Calculated properties

amorphous In-Ga-Zn oxide (In:Ga:Zn = 1:1:4), In atom (bonded to 6 O; 3.54 Å from the defect) at an O vacancy with one H 3.6 Å away (charge -1; as H on metal; the missing O was bonded to 2 In and 2 Zn; the metals nearest to the vacant site are In at 1.8 Å, In at 2.1 Å, Zn at 2.3 Å, Zn at 2.4 Å and In at 3.5 Å); DFT-r2SCAN (remark: such values missed their lab check, which had only other elements; a learned potential made the glass; it may ionize in a larger cell; metals trap two of the electrons, and in HSE06 such forms are almost never as stable as charge +1; the sign means little, as η is near 1); ¹¹⁵In NQCC (C_Q): -194 MHz; ηQ: 0.92
amorphous In2O3 (a-In2O3), In atom (bonded to 5 O; 3.20 Å from the defect) (the lower in coupling of 2 such) at interstitial H (charge -1; as H on metal; nearest metals In at 1.8 Å, In at 2.0 Å, In at 3.1 Å, In at 3.2 Å and In at 3.2 Å); HSE06 on r2SCAN geometries (remark: such values missed their lab check, which had only other elements; a learned potential made the glass; usually not the lowest form at this charge; the sign means little, as η is near 1); ¹¹⁵In NQCC (C_Q): -244 MHz